First-principles data

According to DFT-PBEsol, TiHfPb2O6 (P4mm) has a hole eff. mass (directional harmonic avg.) of 0.524 m0, a Voigt–Reuss–Hill shear modulus of 49.44 GPa, a Young's modulus (Voigt–Reuss–Hill average) of 130.9 GPa, a C11 of 260.0 GPa and a C12 of 87.05 GPa.
At the WC level, RbLiMgF4 (P4/mmm) (at 4 GPa) (remark: doubtful) shows a hole eff. mass (directional harmonic avg.) of 3.327 m0.
At the r2SCAN+rVV10 level, Ti2PbBaO6 (P4/mmm) (keeping the BaPbSn2O6 lattice) (remark: doubtful) shows a hole eff. mass (directional harmonic avg.) of 1.573 m0.
According to DFT-PBEsol, delafossite AgScO2 (R-3m) has a hole eff. mass (directional harmonic avg.) of 0.627 m0.
According to DFT (LDA), TiSO5 (Pnma) (remark: doubtful) has a hole eff. mass (directional harmonic avg.) of 1.646 m0.
According to rev-vdW-DF2, Al8Te2Se3S3 (Cm) has a hole eff. mass (directional harmonic avg.) of 0.644 m0.
According to vdW-DF-cx, γ-MgH2 (Pbcn) (+2% biaxial strain in the (001) plane, other dimensions held) has a hole eff. mass (directional harmonic avg.) of 1.087 m0, an energy relative to the unstrained structure of 2.576 meV per atom and a half-trace of the in-plane stress tensor (compression negative) of 1.972 GPa.
At the r2SCAN+D3(BJ) level, ordered W0.5Mo0.5S2 (Cm) ((100)-plane biaxial strain: -3.6%) shows a hole eff. mass (directional harmonic avg.) of 0.886 m0, an energy relative to the unstrained structure of 47.34 meV per atom and a half-trace of the in-plane stress tensor (compression negative) of -12.29 GPa.
According to WC, ordered In0.5Ga0.5N (R-3m) has a hole eff. mass (directional harmonic avg.) of 0.592 m0.
At the DFT (LDA) level, Nb2LiRbO6 (R3) (remark: doubtful: this method may have relaxed the cell to another structure than the given one) shows a hole eff. mass (directional harmonic avg.) of 5.438 m0.
According to PBE+D3(BJ), SnCl4 (stannic chloride) (P2/c) ((001)-plane biaxial strain: +1.6%) (remark: doubtful) has a hole eff. mass (directional harmonic avg.) of 2.318 m0.
According to DFT-PBE, GaAl3O6 (Cm) (-1% uniaxial strain along [100]) has a hole eff. mass (directional harmonic avg.) of 3.550 m0, an energy relative to the unstrained structure of 0.604 meV per atom and a uniaxial stress (tension positive) of -1.728 GPa.